Crystal	Space group	System	Method	Remark	Result	lab value
Si3C2Ge	P3m1	under an applied pressure of 2 GPa	GFN1-xTB (tight binding)	doubtful: it relaxed to a cell whose proportions differ from the given one's by over 8%	D(E) averaged from about 0.2 eV below to about 0.2 eV above EF 0.113 states/eV per atom	-
MnRu3	Pmmm	-	GGA-PBE	-	calculated Eg 0.00 eV	-
CdZnW2O8	P2	+1% axial strain in the [010] direction	GGA-PBEsol	-	maximum distance from Cd to its first-shell neighbors 2.347 Å; average transverse strain -0.292 %	-
NbTaO4	Pmn21	-	PET-MAD-S 1.6 (machine-learned potential)	-	cell volume per atom 11.8 Å³/atom	-
Zn7S4Se3	R3m	-1.2% biaxial strain parallel to (0001)	GGA-PBEsol	-	lattice strain perpendicular to the (0001) planes 0.797 %	-
BaSrZn2Ge2	P-6m2	-	MACE-MPA-0 (machine-learned potential)	-	cell volume per atom 26.9 Å³/atom	-
GePb5C5Sn	Cm	-	GGA-PBEsol	-	shortest Ge–neighbor distance in the first coordination shell 2.536 Å; maximum distance from Ge to its first-shell neighbors 2.613 Å	-
InGaPSb	R3m	+1.5% axial strain in the [0001] direction	PBE+D3(BJ)	-	D(E) averaged from about 0.2 eV below to about 0.2 eV above EF 0.163 states/eV per atom; ⟨vF⟩ 3.875 10⁵ m/s	-
VMnO3	R32	-	GGA-PBEsol	-	net magnetic moment μ 1.20 μB/atom	-
MgRe4O8	R-3m	-	DFT-LDA	-	D(E) averaged from about 0.4 eV below to about 0.4 eV above EF 0.235 states/eV per atom	-
Pb2SiGe3	P3m1	+1% biaxial strain in the (0001) plane	SCAN	-	D(E) averaged from about 0.2 eV below to about 0.2 eV above EF 0.156 states/eV per atom	-
InGaO3	C2/m	under an applied pressure of 16 GPa	HSE06@PBE	-	calculated Eg^dir 3.582 eV	InGaO3 (β-Ga2O3 type, C2/m) at ambient pressure: band gap 3.3 eV (approximate)